Simulation summary

| compound | case | theory | remark | net Rh deposition per ALD cycle at 100 °C [atoms/nm²] | net Rh deposition per ALD cycle at 200 °C [atoms/nm²] | net Rh deposition per ALD cycle at 300 °C [atoms/nm²] |
|---|---|---|---|---|---|---|
| thermal ALD of Rh on Rh(211) from Rh(hfac)(CO)2, then O3 | doses: 10 Pa for 2 s then 100 Pa for 10 s, with 5 s purges, hfac: hexafluoroacetylacetonate | a mean-field microkinetic model on r2SCAN+rVV10//rev-vdW-DF2 (worse than guessing on published processes) | this model missed its lab check; every site acts as a step edge in the model; the precursor already loosens a ligand as it lands; the model has no sink for the precursor's carbon, so any that stays limits growth; crowding rests on a rough rule; saturation is unsure, as dense layers rebuild the surface; the slab's lower magnetic state isn't used; no growth of Rh, with solid RhO2 favoured; that may be false, as this functional puts deposition too far uphill | 0.00 | 0.00 | 0.00 |